DFT results

Ta3Nb3C4N2 (Pm)
functional: DFT (PBE)
DOS within ~0.4 eV of EF: 0.438 states/eV per atom

Ga2Al3 (C2/m), In substituting for Ga, 1 in 12
functional: DFT (PBEsol)
remark: doubtful
DOS within ~0.4 eV of EF: 0.359 states/eV per atom